When an intact Si-O bond near the HfO2/SiO2/Si(110) interface (1.0 Å into the amorphous SiO2 from interface 1, the upper (110) face of Si against SiO2, total charge 0, reaction: among the atoms of Si-O + HF, a step that breaks O-H and F-H and forms O-H, Si-F, O-Hf and Si-F) is calculated with HISS + transition-state theory with a kT/h prefactor (remark: one path at one site in one model; a more direct path may be much lower; an end point may not be fully relaxed; not checked against measurements), the log10 k_f (k_f in s⁻¹, ZPE-corrected) at 125 °C is 1.2, the log10 k_f (k_f in s⁻¹, ZPE-corrected) at 400 °C is 6.2, the log10 of the ZPE-corrected reverse rate constant in s⁻¹ at 125 °C is 8.7 and the log10 of the ZPE-corrected reverse rate constant in s⁻¹ at 400 °C is 10.7.